| compound | space group | case | theory | result | observed |
|---|---|---|---|---|---|
| BaPd | Pm-3m | - | r2SCAN meta-GGA | ρ_calc 6.98 g/cm³; cohesion energy 3.58 eV per atom; density of states at the Fermi level 0.055 per eV per atom | - |
| RbInO | No. 12 | - | optB86b-vdW | V/N 24.6 Å³ per atom | - |
| BaCdZnF6 | Cmc21 | - | r2SCAN meta-GGA | ρ_calc 5.52 g/cm³; energy relative to competing phases 28 meV atom⁻¹; cohesion energy 4.17 eV per atom | - |
| Th2CN | R-3m | (10-17) surface | r2SCAN meta-GGA | WF 2.23 eV | - |
| Mg(pyrazine)[Pt(CN)4] at −1.1% strain | - | - | r2SCAN-D4 | BE of SO₂ 67.7 kJ mol⁻¹; BE of CO₂ 41.0 kJ mol⁻¹; mass density (ρ) 1.72 g/cm³; diameter of the largest sphere that can pass through the pores 4.0 Å | - |
| Hf4CS | Pnma | - | r2SCAN meta-GGA | formation enthalpy -0.89 eV per atom | - |
| CsNiRu2As3 | Immm | (001) surface, no spin | r2SCAN+rVV10 | WF 1.81 eV | - |
| TaReO₆ | No. 5 | (001) face | r2SCAN+rVV10 | ionisation energy 7.57 eV | - |
| Rb₂In₂S₅ | No. 15 | - | r2SCAN+rVV10 | V/N 30.7 Å³ per atom | - |
| BeGaAlTe₄ | No. 82 | (102) face | r2SCAN+rVV10 | surface energy σ 0.56 J/m2 | - |
| LiAgF₆ | No. 163 | - | r2SCAN+rVV10 | net magnetic moment μ 0.00 μB per atom | - |
| Cs₂SnO₂ | No. 14 | - | r2SCAN+rVV10 | formation enthalpy -1.56 eV per atom | - |
| Rb₃Au₃Sb₂ | No. 166 | - | r2SCAN+rVV10 | formation enthalpy -0.51 eV per atom | - |
| PdHfF₆ | No. 148 | - | r2SCAN+rVV10 | V/N 14.1 Å³ per atom | - |
| rock-salt CsCl | Fm-3m | - | r2SCAN meta-GGA | ε_∞ (r2SCAN) 2.37 | CsCl (Pm-3m): electronic permittivity 2.6 (square of refractive index) |
| Th₂Si₃Te | No. 40 | - | r2SCAN+rVV10 | net magnetic moment μ 0.00 μB per atom | - |